DFT (r2SCAN) gives Na7Be8MnSiO4(AsO4)7 (P1) (remark: the magnetic order is undecided) a magnetic moment per atom of 0.09 μB per atom. DFT (r2SCAN) predicts that HoAuO2 (P6_3/mmc) (remark: 4f moments left out) has a magnetic moment per atom of 0.00 μB per atom. r2SCAN+rVV10 predicts that KSr4Ti2Ta6Ru16Sn8 (I4/mmm) has a magnetic moment per atom of 0.00 μB per atom. hybrid DFT (HSE06) gives ZnGa2GeP4 (I-42m) a magnetic moment per atom of 0.00 μB per atom. r2SCAN+rVV10 gives Ra4BaO5 (I4/m) a magnetic moment per atom of 0.00 μB per atom. DFT (r2SCAN) gives Nd2Se3 (Fddd) (remark: 4f moments left out) a magnetic moment per atom of 0.00 μB per atom. r2SCAN+rVV10 predicts that Ag10Te (P4/nmm) has a magnetic moment per atom of 0.00 μB per atom. DFT (r2SCAN) gives CaSc2TeO7 (Cmcm) a magnetic moment per atom of 0.00 μB per atom.